Simulation summary

RPBE on r²SCAN geometries predicts that an additional vanadium atom in the amorphous Ir45Ta55 matrix (relaxed from the largest voids, mean over sites) (remark: not checked against measurements; a learned potential made the glass) has an incorporation energy with respect to bulk V of 0.10 eV and an E_sol at the TS of the minimum-barrier hop (vs. bulk V) of 1.31 eV.

PBEsol on r²SCAN geometries predicts that Be substituting for C (BeC) in Ti3SiC2 (space group P63/mmc, No. 194) (remark: not checked against measurements) has a dissolution energy of Be with bulk Be and diamond as reference states of 3.66 eV.